Computed values

[r²SCAN] Cu2BeSiSe4(001) surface (I-42m): surface energy per unit area = 0.51 J/m2
[r²SCAN] V5C2(15-2) surface (C2/m): surface energy per unit area = 3.09 J/m2
[r²SCAN] Y2InGe2(150) surface (Cmmm): surface energy per unit area = 0.82 J/m2
[r²SCAN] Sm2Ir2Cd (Immm), (011) surface: surface energy per unit area = 1.28 J/m2
[r²SCAN] Hf3GeN2(20-21) surface (P6_3/mmc): surface energy per unit area = 1.76 J/m2
[r2SCAN+rVV10] Ca4As2Te(112) surface (I-42d): surface energy per unit area = 0.86 J/m2
[r²SCAN] Nb2CuSi2(210) surface (P4/mbm): surface energy per unit area = 1.91 J/m2
[r²SCAN] Y12Cu5In(100) surface (Immm): surface energy per unit area = 1.12 J/m2
[r²SCAN] BaAuSb (P63/mmc), (11-23) surface: surface energy per unit area = 0.62 J/m2
[r²SCAN] Ti2Mo3Si3 (I4/m), (321) surface: surface energy per unit area = 2.50 J/m2
[r²SCAN] Na2Zn2O3 (P43212), (100) surface: surface energy per unit area = 0.83 J/m2
[r²SCAN] γ-titanium aluminide(101) surface: surface energy per unit area = 1.80 J/m2
[r2SCAN+rVV10] Cs4BaI6(10-10) surface (R-3c): surface energy per unit area = 0.21 J/m2
[r2SCAN+rVV10] K3Ca2F7(001) surface (I4/mmm): surface energy per unit area = 0.37 J/m2
[r2SCAN+rVV10] Pb2CdTeO6 (C2/c), (11-1) surface (remark: perhaps lowered by a distortion): surface energy per unit area = 0.91 J/m2
[r²SCAN] pyrochlore Tl2Mn2O7(331) surface: surface energy per unit area = 1.25 J/m2
[r²SCAN] Zn2Ge2AsP3(201) surface (C2): surface energy per unit area = 0.89 J/m2
[r²SCAN] RbKCl2 (R-3m), (21-34) surface: surface energy per unit area = 0.22 J/m2
[r²SCAN] ScMg2Ag (Fm-3m), (331) surface: surface energy per unit area = 1.04 J/m2
[r²SCAN] Hf4C3N (R-3m), (01-18) surface: surface energy per unit area = 1.82 J/m2
[r²SCAN] BaCa2In6O12 (P-6), (10-10) surface: surface energy per unit area = 1.18 J/m2
[r²SCAN] Ta2NbPt3(101) surface (Pmma): surface energy per unit area = 2.51 J/m2
[r²SCAN] Sc2SnO5 (Cmcm), (110) surface: surface energy per unit area = 0.97 J/m2
[r²SCAN] Bi12AlO20 (I23), (110) surface: surface energy per unit area = 0.50 J/m2